DFT results

We ran r²SCAN+rVV10 on a surface Al atom (bonded to 5 O, and to Cl of the adsorbate; 2.0 Å below the adsorbate-free surface's top heavy atom) beside intact adsorbed HfCl4 on amorphous Al₂O₃ with a surface OH density of 7.2 nm⁻² (surface coverage 0.90 nm⁻²) (remark: one small patch, and a learned potential made the glass; the surface is metastable, as it has a lower form; a bond of the surface opens) and found that its smallest bonded Al–O distance is 1.84 Å, its longest Al–O bond length is 2.08 Å and its bond length between surface Al and adsorbate Cl is 2.37 Å.